First-principles data

| Compound | Symmetry | Case | Method | Heat of formation [eV/atom] |
|---|---|---|---|---|
| AgBaNdTe3 | Cmcm | - | PBE | -1.3 |
| NaSr2GdTe4 | I4/mmm | - | HSE06 | -1.7 |
| CePt4In | F-43m | - | r²SCAN | -0.9 |
| Na2LaYS4 | R-3m | - | r2SCAN+rVV10 | -2.1 |
| Cs2Nb3Cl9 | C2/m | - | r2SCAN+rVV10 | -1.9 |
| Sr3Pb2Mn5O15 | R-3 | - | r2SCAN+U | -2.1 |
| γ′-Fe3PtN | - | - | r2SCAN+rVV10 | -0.2 |
| Cs2PdP2 | Cmcm | - | r²SCAN | -0.7 |
| SbSe2Br7 | P21/m | - | r2SCAN+D4 | -0.3 |
| Ti5GeSi2 | Cmcm | - | PBE | -0.8 |
| CuAuI2 | I-42d | - | r2SCAN+D3 | 0.0 |
| Pb3S2Br2 | R-3m | - | r2SCAN+rVV10 | -0.8 |
| AgRuO3 | R-3 | - | r²SCAN | -0.8 |
| Hf3As2S4 | P-3m1 | - | r2SCAN+rVV10 | -1.4 |
| UCuPO | P4/nmm | - | r2SCAN+rVV10 | -1.9 |
| MgTaBO5 | C2/c | - | PBE | -2.6 |
| SbAsP2Se6 | P1 | non-spin-polarized | vdW-DF-cx | -0.1 |
| NaSmAu4 | F-43m | - | r²SCAN | -0.5 |
| NiB2O4 (nickel metaborate) | C2/c | - | r²SCAN | -2.2 |
| InF (indium monofluoride) | P4/nmm | non-spin-polarized | r2SCAN+U | -1.9 |
| AgPbI3 | C2/m | - | r²SCAN | -0.6 |
| GdInI | P-3m1 | - | r2SCAN+rVV10 | -1.0 |
| GeNb3S6 | P63/mcm | - | PBE | -1.0 |
| VCrMnAl | F-43m | - | r²SCAN | -0.3 |